First-principles data

We ran DFT-PBEsol on Co-for-Ir substitution at the Σ5 (310)[001] symmetric tilt grain boundary in IrAl of CsCl type (one solute atom per 0.85 nm²) (remark: not checked against measurements) and found that its minimum segregation energy over all sites, relative to a substitutional site in bulk IrAl (negative if bound) is 0.20 eV.